Simulation summary

We ran r2SCAN+rVV10 on BaAg2Se2 (space group C2/c) and found that its Pugh's ratio B/G is 3.83, its speed of longitudinal sound waves is 3.10 km/s, its transverse speed of sound is 1.37 km/s, its average elastic wave velocity v_m is 1.54 km/s, its Debye temperature T_D is 151 K and its minimum phonon thermal conductivity is 0.35 W/mK.

When Ca2NI (space group P63/mmc) is calculated with r2SCAN, the Pugh's ratio B/G is 1.54, the speed of longitudinal sound waves is 5.06 km/s, the transverse speed of sound is 2.99 km/s, the average elastic wave velocity v_m is 3.31 km/s, the Debye temperature T_D is 348 K and the minimum phonon thermal conductivity is 0.76 W/mK.

When Ca4SiSb (space group P4/mmm) is calculated with r2SCAN (remark: metallic, and in good metals electrons carry most of the heat), the Pugh's ratio B/G is 1.58, the speed of longitudinal sound waves is 5.15 km/s, the transverse speed of sound is 3.02 km/s, the average elastic wave velocity v_m is 3.35 km/s, the Debye temperature T_D is 314 K and the minimum phonon thermal conductivity is 0.62 W/mK.

We ran r2SCAN on Mn4Co5Ga (space group P4/mmm) (remark: metallic, and in good metals electrons carry most of the heat) and found that its Pugh's ratio B/G is 1.71, its speed of longitudinal sound waves is 6.36 km/s, its transverse speed of sound is 3.64 km/s, its average elastic wave velocity v_m is 4.05 km/s, its Debye temperature T_D is 533 K and its minimum phonon thermal conductivity is 1.5 W/mK.

We ran r2SCAN on Y2Ti2O5S2 (space group I4/mmm) and found that its Pugh's ratio B/G is 2.10, its speed of longitudinal sound waves is 7.39 km/s, its transverse speed of sound is 3.98 km/s, its average elastic wave velocity v_m is 4.45 km/s, its Debye temperature T_D is 539 K and its minimum phonon thermal conductivity is 1.4 W/mK.

When GeAsSe (space group C2/m) is calculated with r2SCAN+rVV10, the Pugh's ratio B/G is 1.59, the speed of longitudinal sound waves is 3.13 km/s, the transverse speed of sound is 1.83 km/s, the average elastic wave velocity v_m is 2.03 km/s, the Debye temperature T_D is 207 K and the minimum phonon thermal conductivity is 0.44 W/mK.

Experiment gives RbOs2O6 (Fd-3m) a Debye temperature of 186 K (β-pyrochlore). We ran r2SCAN on RbOs2O6 (space group Fd-3m) and found that its Pugh's ratio B/G is 1.61, its speed of longitudinal sound waves is 5.88 km/s, its transverse speed of sound is 3.43 km/s, its average elastic wave velocity v_m is 3.81 km/s, its Debye temperature T_D is 466 K and its minimum phonon thermal conductivity is 1.2 W/mK.

We ran r2SCAN on Zr4WZn3 (space group P4/mmm) (remark: metallic, and in good metals electrons carry most of the heat) and found that its Pugh's ratio B/G is 2.37, its speed of longitudinal sound waves is 4.77 km/s, its transverse speed of sound is 2.48 km/s, its average elastic wave velocity v_m is 2.77 km/s, its Debye temperature T_D is 312 K and its minimum phonon thermal conductivity is 0.77 W/mK.

We ran r2SCAN on PdSn5 (space group I4/mcm) (remark: metallic, and in good metals electrons carry most of the heat) and found that its Pugh's ratio B/G is 4.32, its speed of longitudinal sound waves is 3.12 km/s, its transverse speed of sound is 1.31 km/s, its average elastic wave velocity v_m is 1.48 km/s, its Debye temperature T_D is 150 K and its minimum phonon thermal conductivity is 0.37 W/mK.

When MgMo3S4 (space group P-1) is calculated with r2SCAN, the Pugh's ratio B/G is 1.86, the speed of longitudinal sound waves is 5.57 km/s, the transverse speed of sound is 3.12 km/s, the average elastic wave velocity v_m is 3.47 km/s, the Debye temperature T_D is 396 K and the minimum phonon thermal conductivity is 0.97 W/mK.

We ran r2SCAN on Nb3CP (space group Cmcm) (remark: metallic, and in good metals electrons carry most of the heat) and found that its Pugh's ratio B/G is 2.02, its speed of longitudinal sound waves is 7.18 km/s, its transverse speed of sound is 3.92 km/s, its average elastic wave velocity v_m is 4.37 km/s, its Debye temperature T_D is 539 K and its minimum phonon thermal conductivity is 1.4 W/mK.

We ran r2SCAN on Cu2Zn7 (space group P-31m) (remark: metallic, and in good metals electrons carry most of the heat) and found that its Pugh's ratio B/G is 3.56, its speed of longitudinal sound waves is 4.27 km/s, its transverse speed of sound is 1.93 km/s, its average elastic wave velocity v_m is 2.18 km/s, its Debye temperature T_D is 274 K and its minimum phonon thermal conductivity is 0.81 W/mK.

We ran r2SCAN on Zr21S8 (space group I4/m) (remark: metallic, and in good metals electrons carry most of the heat) and found that its Pugh's ratio B/G is 2.20, its speed of longitudinal sound waves is 5.67 km/s, its transverse speed of sound is 3.01 km/s, its average elastic wave velocity v_m is 3.37 km/s, its Debye temperature T_D is 370 K and its minimum phonon thermal conductivity is 0.89 W/mK.

We ran r2SCAN on Y6Rh2In (space group Immm) (remark: metallic, and in good metals electrons carry most of the heat) and found that its Pugh's ratio B/G is 2.23, its speed of longitudinal sound waves is 4.18 km/s, its transverse speed of sound is 2.21 km/s, its average elastic wave velocity v_m is 2.47 km/s, its Debye temperature T_D is 248 K and its minimum phonon thermal conductivity is 0.54 W/mK.

We ran r2SCAN on V2RuRh (space group Amm2) (remark: metallic, and in good metals electrons carry most of the heat) and found that its Pugh's ratio B/G is 2.56, its speed of longitudinal sound waves is 6.29 km/s, its transverse speed of sound is 3.19 km/s, its average elastic wave velocity v_m is 3.57 km/s, its Debye temperature T_D is 447 K and its minimum phonon thermal conductivity is 1.2 W/mK.

We ran r2SCAN+rVV10 on PbSbF7 (space group P-1) and found that its Pugh's ratio B/G is 1.99, its speed of longitudinal sound waves is 3.25 km/s, its transverse speed of sound is 1.78 km/s, its average elastic wave velocity v_m is 1.99 km/s, its Debye temperature T_D is 248 K and its minimum phonon thermal conductivity is 0.67 W/mK.

We ran r2SCAN on CaMg4Au (space group Pmma) (remark: metallic, and in good metals electrons carry most of the heat) and found that its Pugh's ratio B/G is 1.84, its speed of longitudinal sound waves is 4.37 km/s, its transverse speed of sound is 2.46 km/s, its average elastic wave velocity v_m is 2.73 km/s, its Debye temperature T_D is 282 K and its minimum phonon thermal conductivity is 0.62 W/mK.

When Co3Te4 (space group C2/m) is calculated with r2SCAN (remark: metallic, and in good metals electrons carry most of the heat), the Pugh's ratio B/G is 1.55, the speed of longitudinal sound waves is 3.95 km/s, the transverse speed of sound is 2.33 km/s, the average elastic wave velocity v_m is 2.58 km/s, the Debye temperature T_D is 281 K and the minimum phonon thermal conductivity is 0.64 W/mK.

When CsSn2Cl5 (space group I4/mcm) is calculated with r2SCAN+rVV10, the Pugh's ratio B/G is 1.59, the speed of longitudinal sound waves is 2.78 km/s, the transverse speed of sound is 1.62 km/s, the average elastic wave velocity v_m is 1.80 km/s, the Debye temperature T_D is 173 K and the minimum phonon thermal conductivity is 0.35 W/mK.

We ran r2SCAN on La3YSn12 (space group P4/mmm) (remark: metallic, and in good metals electrons carry most of the heat) and found that its Pugh's ratio B/G is 2.40, its speed of longitudinal sound waves is 3.57 km/s, its transverse speed of sound is 1.85 km/s, its average elastic wave velocity v_m is 2.07 km/s, its Debye temperature T_D is 205 K and its minimum phonon thermal conductivity is 0.45 W/mK.

We ran r2SCAN on YMnRuP2 (space group I-4m2) (remark: metallic, and in good metals electrons carry most of the heat) and found that its Pugh's ratio B/G is 1.77, its speed of longitudinal sound waves is 6.09 km/s, its transverse speed of sound is 3.46 km/s, its average elastic wave velocity v_m is 3.84 km/s, its Debye temperature T_D is 460 K and its minimum phonon thermal conductivity is 1.2 W/mK.

When C7H9Cl4Hg2NO (space group P-1) is calculated with r2SCAN+rVV10, the Pugh's ratio B/G is 3.34, the speed of longitudinal sound waves is 2.56 km/s, the transverse speed of sound is 1.18 km/s, the average elastic wave velocity v_m is 1.33 km/s, the Debye temperature T_D is 167 K and the minimum phonon thermal conductivity is 0.49 W/mK.

We ran r2SCAN+rVV10 on La5Au2O2 (space group Fmmm) (remark: metallic, and in good metals electrons carry most of the heat) and found that its Pugh's ratio B/G is 3.37, its speed of longitudinal sound waves is 3.59 km/s, its transverse speed of sound is 1.65 km/s, its average elastic wave velocity v_m is 1.86 km/s, its Debye temperature T_D is 187 K and its minimum phonon thermal conductivity is 0.43 W/mK.

We ran r2SCAN on HfMoAs4 (space group Cm) (remark: metallic, and in good metals electrons carry most of the heat) and found that its Pugh's ratio B/G is 1.41, its speed of longitudinal sound waves is 5.36 km/s, its transverse speed of sound is 3.23 km/s, its average elastic wave velocity v_m is 3.58 km/s, its Debye temperature T_D is 404 K and its minimum phonon thermal conductivity is 0.95 W/mK.